First-principles data

rev-vdW-DF2 run on MoO₂I₂* on CO-precovered Mo(321), 7.2 CO nm⁻², in-plane cell area 1.11 nm² (remark: the layer rearranges into a higher form than its reference, and a lower one may exist; it may split as it lands) finished: net Bader charge on the adsorbate = -1.79 e, work function change on adsorption = -0.11 eV, highest harmonic wavenumber of the adsorbate = 539 cm-1
HSE06 hybrid DFT run on Ga vacancy near the interface of coherently strained Al₀.₂₅Ga₀.₇₅N on GaN(0001), d = 1.6 Å from interface 2 into GaN, (0001̄) N-face of GaN abutting Al₀.₂₅Ga₀.₇₅N, NN: 4 N (remark: one site in one model; a metastable level; the defect moves or rebonds away from this site; this method missed its lab check; includes rebonding) finished: vertical level above valence band of GaN (charge +3 to +2) = 2.06 eV, relaxation energy after the vertical transition (charge +3 to +2) = 1.06 eV, vertical level above valence band of GaN (charge +2 to +3) = -0.24 eV, relaxation energy after the vertical transition (charge +2 to +3) = 1.24 eV, mass-weighted displacement ΔQ between the charge states (+3/+2) = 14.4 amu^½ Å
r²SCAN+rVV10 run on α-cristobalite SiO₂ (101) with silanol number αOH = 4.9 nm⁻² (single silanols), I atom (in a molecule with no bond to the surface; bonded to 5 F) of intact adsorbed IF5, θ = 0.61 nm⁻² finished: shortest bond length I-F = 1.83 Å, longest bond length I-F = 1.95 Å, height above the adsorbate-free surface's top heavy atom = 1.7 Å
r²SCAN+rVV10 run on a shorted capacitor of polar (Pca21) Hf0.5Zr0.5O2 (001) between IrAl(110) electrodes, 8 cation planes thick, ordered alloy, CsCl-type IrAl strained to fit the film, abrupt single-domain model, polarization counted from cubic fluorite (remark: this method missed its lab check; includes any change in the interface's bonding) finished: change in the electron barrier on polarization switching (pointing away from the electrode minus toward it) = -0.27 eV, effective screening length = -0.021 Å